Calculations on the reaction O-H* + HfI4 → O-HfI3* + HI at a full inhibitor layer of acetylacetone (enol) (bound by Hacac + OH* → C5H7O2* + H2O; 3.3 per nm²) on amorphous HfO2 with 6.7 OH per nm² (1.19 nm² cell, gas at 10 Pa) with transition-state theory on ωB97M-V//r2SCAN+rVV10 (remark: not checked against measurements; a surface atom is drawn up, over an unknown barrier; an unconfirmed saddle; one patch of a glass that a learned potential made; with estimated vibrations) yield a log10 of the net rate per site in s⁻¹, ignoring competing reactions (150 °C) of -8.2, a log10 of the net rate per site in s⁻¹, ignoring competing reactions (250 °C) of -6.9 and a log10 of the net rate per site in s⁻¹, ignoring competing reactions (350 °C) of -6.0.
With transition-state theory on r2SCAN+rVV10, we obtain for the reaction O-H* + Ru(chd)(CO)3 → O-Ru(CO)3(chd·H)* (Ru(chd)(CO)3 = tricarbonyl(1,3-cyclohexadiene)ruthenium) at a full inhibitor layer of butylphosphonic acid (bound by BuPO3H2 + OH* → PC4H10O3* + H2O; 0.7 per nm²) on methylated amorphous SiO₂ with 2.8 Si-CH₃/nm² and 1.4 OH/nm² (model of SiOCH) (1.45 nm² cell, gas at 10 Pa) (remark: not checked against measurements; a higher saddle may lie on the way; an unconfirmed saddle; one patch of a glass that a learned potential made; the product can fall back, so it assumes a further step that takes 1 s; the slab may have a lower form; with estimated vibrations) a log10 of the net rate per site in s⁻¹, ignoring competing reactions (150 °C) of -36.5, a log10 of the net rate per site in s⁻¹, ignoring competing reactions (250 °C) of -32.6 and a log10 of the net rate per site in s⁻¹, ignoring competing reactions (350 °C) of -29.8.
Calculations on the reaction MoF6 → MoF6* (between the inhibitors) at a full inhibitor layer of aniline (bound by aniline → C6H6N* + ½ H2; 4.5 per nm²), less one molecule per cell, on bare TiN(100) (1.78 nm² cell, gas at 10 Pa) with transition-state theory on rev-vdW-DF2//r2SCAN+rVV10 (remark: not checked against measurements; from a constrained structure, not a true saddle; the adsorbed precursor is ionized, so this holds only at about one per cell; the top may be a constrained point on the way into the layer; with estimated vibrations) yield a log10 of the net rate per site in s⁻¹, ignoring competing reactions (250 °C) of 4.2, a log10 of the net rate per site in s⁻¹, ignoring competing reactions (400 °C) of 4.1 and a log10 of the net rate per site in s⁻¹, ignoring competing reactions (550 °C) of 4.1.
With transition-state theory on HSE06-D3(BJ)//r2SCAN+rVV10, we obtain for the reaction [C4H7O2]* + Ru(tmm)(CO)3 → [C4H7O2]Ru(tmm)(CO)2* + CO (Ru(tmm)(CO)3 = tricarbonyl(trimethylenemethane)ruthenium) at a full inhibitor layer of butanoic acid (bound by nPrCOOH + NH2* → C4H7O2* + NH3; 4.3 per nm²) on amorphous Si3N4 with 4.3 NH2 and 4.3 NH per nm² (1.16 nm² cell, gas at 10 Pa) (remark: not checked against measurements; its edge-sharing tetrahedra may be unusually reactive; one patch of a glass that a learned potential made; the slab has a lower form; with estimated vibrations) a log10 of the net rate per site in s⁻¹, ignoring competing reactions (150 °C) of -22.6, a log10 of the net rate per site in s⁻¹, ignoring competing reactions (250 °C) of -18.3 and a log10 of the net rate per site in s⁻¹, ignoring competing reactions (350 °C) of -15.4.
With transition-state theory on ωB97M-V//r2SCAN+rVV10, we obtain for the reaction [C5H7O2]* + Hf(NMe2)4 → NMe2* + [C5H7O2]Hf(NMe2)3* (Hf(NMe2)4 = tetrakis(dimethylamido)hafnium) at a full inhibitor layer of acetylacetone (enol) (bound by Hacac + OH* → C5H7O2* + H2O; 3.6 per nm²) on amorphous Al₂O₃ with 7.2 OH/nm² (1.11 nm² cell, gas at 10 Pa) (remark: not checked against measurements; a higher saddle may lie on the way; from a constrained structure, not a true saddle; one patch of a glass that a learned potential made; the product can fall back, so it assumes a further step that takes 1 s; the slab has a lower form; with estimated vibrations) a log10 of the net rate per site in s⁻¹, ignoring competing reactions (150 °C) of -20.0, a log10 of the net rate per site in s⁻¹, ignoring competing reactions (250 °C) of -19.7 and a log10 of the net rate per site in s⁻¹, ignoring competing reactions (350 °C) of -19.5.
Calculations on the reaction Hf(NEtMe)4 → Hf(NEtMe)3* + NEtMe* (Hf(NEtMe)4 = tetrakis(ethylmethylamido)hafnium) at a full inhibitor layer of pyridine (bound by pyridine → C5H4N* + ½ H2; 4.7 per nm²) on pristine W(110) (1.48 nm² cell, gas at 10 Pa) with transition-state theory on optB88-vdW//r2SCAN+rVV10 (remark: not checked against measurements; from a constrained structure, not a true saddle; the final products' energy is unknown; the inhibitors move aside, over an unknown barrier; with estimated vibrations) yield a log10 of the net rate per site in s⁻¹, ignoring competing reactions (150 °C) of -63.5, a log10 of the net rate per site in s⁻¹, ignoring competing reactions (250 °C) of -52.7 and a log10 of the net rate per site in s⁻¹, ignoring competing reactions (350 °C) of -45.3.
With transition-state theory on ωB97M-V//r2SCAN+rVV10, we obtain for the reaction N-H* + MoOF4 → N-MoOF3* + HF on AlN(0001), with NH2 on three in four of the top Al atoms and NH3 on the rest (1.00 nm² cell, gas at 10 Pa) (remark: r2SCAN+rVV10 missed its lab check on sticking probabilities; an unconfirmed saddle; includes a surface proton's move; other bonds change too; the polar slab has an unscreened field; the saddle may be that of another motion; with estimated vibrations) a log10 of the net rate per site in s⁻¹, ignoring competing reactions (150 °C) of 0.3, a log10 of the net rate per site in s⁻¹, ignoring competing reactions (250 °C) of 0.2, a log10 of the net rate per site in s⁻¹, ignoring competing reactions (350 °C) of 0.2 and a log10 of the net rate per site in s⁻¹, ignoring competing reactions (450 °C) of 0.3.
Calculations on the reaction Hf(NMe2)4 → Hf(NMe2)3* + NMe2* (Hf(NMe2)4 = tetrakis(dimethylamido)hafnium) at a full inhibitor layer of hexanethiol (bound by HexSH → C6H13S* + ½ H2; 6.1 per nm²), less one molecule per cell, on pristine Cu(111) (1.48 nm² cell, gas at 10 Pa) with transition-state theory on r2SCAN+rVV10 (remark: not checked against measurements; a surface atom is drawn up, over an unknown barrier; from a constrained structure, not a true saddle; its electronic state is in doubt; the final products' energy is unknown; with estimated vibrations) yield a log10 of the net rate per site in s⁻¹, ignoring competing reactions (150 °C) of -53.8, a log10 of the net rate per site in s⁻¹, ignoring competing reactions (250 °C) of -44.5 and a log10 of the net rate per site in s⁻¹, ignoring competing reactions (350 °C) of -38.2.
Calculations on the reaction Si(NCO)4 → Si(NCO)3* + NCO* on bare Mo(110) (1.12 nm² cell, gas at 10 Pa) with transition-state theory on r2SCAN+rVV10 (remark: this method missed its lab check on sticking probabilities; the product can fall back, so it assumes a further step that takes 1 s) yield a log10 of the net rate per site in s⁻¹, ignoring competing reactions (150 °C) of -0.4, a log10 of the net rate per site in s⁻¹, ignoring competing reactions (250 °C) of -0.2, a log10 of the net rate per site in s⁻¹, ignoring competing reactions (350 °C) of -0.1 and a log10 of the net rate per site in s⁻¹, ignoring competing reactions (450 °C) of 0.0.
With transition-state theory on ωB97M-V//r2SCAN+rVV10, we obtain for the reaction OH* + BuSH → SBu* + H2O (BuSH = butanethiol) on amorphous Ta₂O₅ with 4.7 OH/nm² (1.27 nm² cell, gas at 10 Pa) (remark: r2SCAN+rVV10 missed its lab check on sticking probabilities; a lower path may exist; one patch of a glass that a learned potential made; the slab has a lower form) a log10 of the net rate per site in s⁻¹, ignoring competing reactions (150 °C) of -2.6, a log10 of the net rate per site in s⁻¹, ignoring competing reactions (250 °C) of -2.0, a log10 of the net rate per site in s⁻¹, ignoring competing reactions (350 °C) of -1.9 and a log10 of the net rate per site in s⁻¹, ignoring competing reactions (450 °C) of -1.9.
With transition-state theory on HSE06-D3(BJ)//r2SCAN+rVV10, we obtain for the reaction Hf(NMe2)4 → HfC8H24N4(H2)* (in which the surface's O-H bond parts, with what it took from the surface in brackets; Hf(NMe2)4 = tetrakis(dimethylamido)hafnium) at a full inhibitor layer of (dimethylamino)trimethylsilane (bound by SiMe3(NMe2) + H* → SiC3H9* + C2H7N; 2.7 per nm²) on a-WO₃ with 4.1 OH/nm² (W native oxide model) (1.46 nm² cell, gas at 10 Pa) (remark: not checked against measurements; a higher saddle may lie on the way; from a constrained structure, not a true saddle; one patch of a glass that a learned potential made; the product can fall back, so it assumes a further step that takes 1 s; with estimated vibrations) a log10 of the net rate per site in s⁻¹, ignoring competing reactions (150 °C) of -37.5, a log10 of the net rate per site in s⁻¹, ignoring competing reactions (250 °C) of -33.9 and a log10 of the net rate per site in s⁻¹, ignoring competing reactions (350 °C) of -31.5.
Calculations on the reaction Si-H* + GeCl4 → Si-Cl* + GeHCl3 on H-passivated Si(100)-2×1 with each dimer atom bonded to one H (1.18 nm² cell, gas at 10 Pa) with transition-state theory on rev-vdW-DF2//r2SCAN+rVV10 (remark: this method missed its lab check on sticking probabilities) yield a log10 of the net rate per site in s⁻¹, ignoring competing reactions (150 °C) of -10.7, a log10 of the net rate per site in s⁻¹, ignoring competing reactions (250 °C) of -8.6, a log10 of the net rate per site in s⁻¹, ignoring competing reactions (350 °C) of -7.1 and a log10 of the net rate per site in s⁻¹, ignoring competing reactions (450 °C) of -6.0.
Calculations on the reaction Ru(dmbd)(CO)3 → C9H9O3Ru* + H* (by C-H scission; Ru(dmbd)(CO)3 = tricarbonyl(2,3-dimethylbutadiene)ruthenium) at a full inhibitor layer of acetic acid (bound by AcOH → C2H3O2* + ½ H2; 7.6 per nm²) on pristine Ru(0001) (1.57 nm² cell, gas at 10 Pa) with transition-state theory on r2SCAN+rVV10 (remark: not checked against measurements; from a constrained structure, not a true saddle; the final products' energy is unknown; the inhibitors move aside, over an unknown barrier; with estimated vibrations) yield a log10 of the net rate per site in s⁻¹, ignoring competing reactions (150 °C) of -59.1, a log10 of the net rate per site in s⁻¹, ignoring competing reactions (250 °C) of -48.4 and a log10 of the net rate per site in s⁻¹, ignoring competing reactions (350 °C) of -41.0.
With transition-state theory on r2SCAN+rVV10, we obtain for the reaction Ru(tmm)(CO)3 → Ru(tmm)(CO)2* + CO (Ru(tmm)(CO)3 = tricarbonyl(trimethylenemethane)ruthenium) at a full inhibitor layer of bis(dimethylamino)dimethylsilane (bound by SiMe2(NMe2)2 + H* → SiC4H12N* + C2H7N; 2.0 per nm²), less one molecule per cell, on amorphous TiO₂ with 4.1 OH/nm² (1.46 nm² cell, gas at 10 Pa) (remark: not checked against measurements; one patch of a glass that a learned potential made; with estimated vibrations) a log10 of the net rate per site in s⁻¹, ignoring competing reactions (150 °C) of -13.2, a log10 of the net rate per site in s⁻¹, ignoring competing reactions (250 °C) of -10.8 and a log10 of the net rate per site in s⁻¹, ignoring competing reactions (350 °C) of -9.2.
Calculations on the reaction [C6H6N]* + Hf(NMe2)4 → NMe2* + [C6H6N]Hf(NMe2)3 (Hf(NMe2)4 = tetrakis(dimethylamido)hafnium) at a full inhibitor layer of aniline (bound by aniline + OH* → C6H6N* + H2O; 3.6 per nm²), less one molecule per cell, on wurtzite CoO(0001) with 5.7 bridging OH per nm² (a model of native cobalt oxide) (1.40 nm² cell, gas at 10 Pa) with transition-state theory on HSE06-D3(BJ)//r2SCAN+rVV10 (remark: not checked against measurements; a higher saddle may lie on the way; from a constrained structure, not a true saddle; in the adsorbed product the ligand only bridges to the surface; the products lie above the transition state; the top may be a constrained point on the way into the layer; with estimated vibrations) yield a log10 of the net rate per site in s⁻¹, ignoring competing reactions (150 °C) of 0.1, a log10 of the net rate per site in s⁻¹, ignoring competing reactions (250 °C) of 0.3 and a log10 of the net rate per site in s⁻¹, ignoring competing reactions (350 °C) of 0.0.
With transition-state theory on rev-vdW-DF2//r2SCAN+rVV10, we obtain for the reaction O-H* + MoCl5 → O-MoCl4* + HCl on Cu₂O(100) with bridging OH at an areal density of 5.6/nm², standing in for copper's native oxide (1.43 nm² cell, gas at 10 Pa) (remark: this method missed its lab check on sticking probabilities; a lower path may exist; an electron probably moves on adsorption; includes a rearrangement of the surface) a log10 of the net rate per site in s⁻¹, ignoring competing reactions (150 °C) of 4.2, a log10 of the net rate per site in s⁻¹, ignoring competing reactions (250 °C) of 4.1, a log10 of the net rate per site in s⁻¹, ignoring competing reactions (350 °C) of 4.1 and a log10 of the net rate per site in s⁻¹, ignoring competing reactions (450 °C) of 4.1.